Compound & Space group & Case & Theory & Remark & Result \\
\hline
B5P3As2 & R3m & - & DFT-PBEsol & - & incompressibility 157 GPa \\
GdPd9P5 & P63/mmc & - & PBE+U & - & total magnetic moment per atom 0.49 μB per atom \\
zinc-blende AlAs & F-43m & -3% biaxial strain in the (001) plane, other dimensions held & GFN1-xTB (tight binding) & - & lowest ω_opt(Γ) (< 0 if imaginary) 378.9 cm^-1 \\
mullite-type Al4Bi2O9 & - & biaxially strained by -1% in the (001) plane & DFT-PBE & - & reciprocal of the direction-averaged inverse hole effective mass 2.074 m₀; ΔE vs. the undeformed cell 1.747 meV/atom; average of the two in-plane principal stresses (tension taken as positive) -2.296 GPa \\
PdNi2Si3 & P4mm & - & DFT-PBEsol & - & DOS within ~0.4 eV of E_F 0.275 states/eV per atom \\
monoclinic Cd3S5Se3Zn5 & Cm, No. 8 & - & DFT-PBE & - & average volume per atom 23.5 Å³ per atom \\
ZrRuPtSi2 & I-4m2 & - & PET-OMat-S (machine-learned potential) & - & C44 69.16 GPa; Voigt-Reuss-Hill Poisson ratio ν_VRH 0.302; v_L (polycrystal) 5.679 km s⁻¹; shear sound speed (polycrystalline) 3.027 km s⁻¹; Debye characteristic temperature from elastic data 400.9 K \\
trigonal GeS7Sb3Sc & P3m1, No. 156 & -3% strain applied along the [0001] axis & DFT-PBEsol & doubtful: it includes the strain energy of another functional's geometry & ΔE vs. the undeformed cell -1.229 meV/atom \\